With LDA, we obtain for o-HfO2 (Pca2₁, polar) (biaxially strained (-1%) (111) film, monodomain state, direction 1 the long axis and direction 3 the polar axis, with P measured from fluorite) (remark: not checked against measurements) a stiffness matrix element C11 of 457 GPa, a stiffness matrix element C22 of 428 GPa, a stiffness matrix element C33 of 405 GPa, a stiffness matrix element C23 of 147 GPa, a stiffness matrix element C13 of 148 GPa and a stiffness matrix element C12 of 190 GPa.

Calculations on the elementary step SiCl4* + * → SiCl3* + Cl* on Ir(111) with harmonic transition-state theory on optB88-vdW//rev-vdW-DF2 (remark: the same calculation in rev-vdW-DF2 missed its lab check on barriers; the saddle is mainly another motion than the bond's breaking) yield a log₁₀ of the forward rate constant k_f (s⁻¹) at 200 °C of 5.4, a log₁₀ of the forward rate constant k_f (s⁻¹) at 300 °C of 6.6, a log₁₀ of the forward rate constant k_f (s⁻¹) at 400 °C of 7.4, a base-10 logarithm of the per-site reverse rate constant in s⁻¹ at 300 °C and unit coverages of -4.8 and a log10 of the reactive sticking coefficient at 300 °C of -4.3.